formula & symmetry & system & theory & remark & result \\
\hline
Rh2CoAl4 & P4/mmm & neutral Al vacancy, 28-atom cell & PBEsol & - & density of electronic states g(E) within roughly 0.4 eV on either side of the Fermi level 0.407 states/eV per atom \\
Ti$_6$GaSi & P$\bar{6}$m2 & arsenic-on-silicon substitution, 1 in 6 & LDA & - & density of electronic states g(E) within roughly 0.4 eV on either side of the Fermi level 1.032 states/eV per atom \\
Cr$_2$Hf$_2$C$_3$ & P$\bar{1}$ & - & HSE06 & - & density of electronic states g(E) within roughly 0.4 eV on either side of the Fermi level 0.397 states/eV per atom \\
TiCoSi & P31m & yttrium-on-titanium substitution, 1 in 9 & PBEsol & - & density of electronic states g(E) within roughly 0.4 eV on either side of the Fermi level 0.713 states/eV per atom \\
V3W & P4/mmm & - & LDA & - & density of electronic states g(E) within roughly 0.4 eV on either side of the Fermi level 1.339 states/eV per atom \\
InAlS$_2$ & C2/m & chlorine-on-sulfur substitution (2-fold site), 1 in 16 & r2SCAN+SOC & - & density of electronic states g(E) within roughly 0.4 eV on either side of the Fermi level 0.053 states/eV per atom \\
Zr6CO & R32 & neutral N interstitial, 32-atom cell & SOGGA & - & density of electronic states g(E) within roughly 0.4 eV on either side of the Fermi level 0.818 states/eV per atom \\
La$_2$ZnGe & Fm$\bar{3}$m & neutral hydrogen interstitial defect, 32-atom cell & r2SCAN & - & density of electronic states g(E) within roughly 0.4 eV on either side of the Fermi level 0.632 states/eV per atom \\
Ag$_{11}$AuSn$_4$ & Pm & far pair & r2SCAN & doubtful & density of electronic states g(E) within roughly 0.4 eV on either side of the Fermi level 0.276 states/eV per atom \\
ScHfZr$_5$Ti & Amm2 & - & r2SCAN & - & density of electronic states g(E) within roughly 0.4 eV on either side of the Fermi level 0.920 states/eV per atom; mixing enthalpy with respect to Amm2 ScHfZr$_6$ and Amm2 ScHfTi$_6$ 14.36 meV/atom \\
SrAg$_4$Zn & P$\bar{6}$m2 & palladium-on-silver substitution (8-fold site), 1 in 24 & PBEsol & - & density of electronic states g(E) within roughly 0.4 eV on either side of the Fermi level 0.407 states/eV per atom \\
MnGaSi & I4/mmm & neutral oxygen interstitial defect, 30-atom cell & r2SCAN & - & density of electronic states g(E) within roughly 0.4 eV on either side of the Fermi level 0.498 states/eV per atom \\
Hf$_6$Zn$_4$InPb & I4/mmm & - & LDA & - & density of electronic states g(E) within roughly 0.4 eV on either side of the Fermi level 0.738 states/eV per atom \\
Ca$_3$Ag$_2$Al$_7$ & R$\bar{3}$m & neutral carbon interstitial defect, 48-atom cell & r2SCAN & - & density of electronic states g(E) within roughly 0.4 eV on either side of the Fermi level 0.347 states/eV per atom \\
HfNbSn2S8 & P3m1 & - & TM & - & density of electronic states g(E) within roughly 0.4 eV on either side of the Fermi level 0.202 states/eV per atom \\
TaPdNiTe$_3$ & - & neutral missing tantalum atom in a sheet, 36-atom cell & AM05 & - & density of electronic states g(E) within roughly 0.4 eV on either side of the Fermi level 0.592 states/eV per atom \\
BaRh$_3$Ge$_2$ & P6/mmm & strontium-on-barium substitution, 1 in 6 & r2SCAN & - & density of electronic states g(E) within roughly 0.4 eV on either side of the Fermi level 0.343 states/eV per atom \\
Pt$_5$Ag$_3$ & Cmmm & neutral missing silver atom (next to 4 Ag and 8 Pt), 32-atom cell & r2SCAN & - & density of electronic states g(E) within roughly 0.4 eV on either side of the Fermi level 0.799 states/eV per atom \\
MgPd2Ga & P4/mmm & neutral H interstitial, 32-atom cell & HSE06 & - & density of electronic states g(E) within roughly 0.4 eV on either side of the Fermi level 0.270 states/eV per atom \\
MgAuCu₂ & I4/mmm, #139 & Pd on the Au site (Pd_Au), 11.1% Pd doping & r2SCAN & - & density of electronic states g(E) within roughly 0.4 eV on either side of the Fermi level 0.283 states/eV per atom \\
Ti$_3$Sn & Pm$\bar{3}$m & - & r2SCAN+rVV10 & - & density of electronic states g(E) within roughly 0.4 eV on either side of the Fermi level 1.332 states/eV per atom \\
Ni$_9$CuSi$_2$ & P4/mmm & - & PBEsol & - & density of electronic states g(E) within roughly 0.4 eV on either side of the Fermi level 1.062 states/eV per atom; spin polarisation of the electronic states near the Fermi level -22.03 %; largest on-site spin moment 0.386 μ_B \\
rock-salt ScSe & - & titanium-on-scandium substitution, 1 in 16 & r2SCAN & - & density of electronic states g(E) within roughly 0.4 eV on either side of the Fermi level 0.631 states/eV per atom \\
Mo2IrCo & P4/mmm & - & HSE06 & - & density of electronic states g(E) within roughly 0.4 eV on either side of the Fermi level 0.469 states/eV per atom \\